Simulation summary

crystal & system & functional & remark & result \\
\hline
H interstitial defect near the HfO$_2$–GaAs(110) interface & 6.2 Å into the GaAs from interface 2, the lower (110) face of GaAs against HfO2, bonded to 1 As + 1 Ga at charge +1, bonded to 1 Ga at charge -1 & r²SCAN & one site in one model; one charge is only metastable; its depth differs with its charge; the same calculation in HSE06 missed its lab check & (+1/0) charge transition level above the VBM of GaAs 0.98 eV \\
As dangling bond (backed by two Ga and one As) with added NH2 near the interface of Al2O3 on As-terminated GaAs(001) & bottom As-terminated (001) GaAs/Al$_2$O$_3$ interface #2, site 1.2 Å into GaAs & HSE & one site in one model; one charge is only metastable; a lower structure may be missing; the passivant also bonds to other atoms; this method missed its lab check & (0/-1) charge transition level above the VBM of GaAs 1.29 eV; (-1/-2) charge transition level above the VBM of GaAs 1.33 eV \\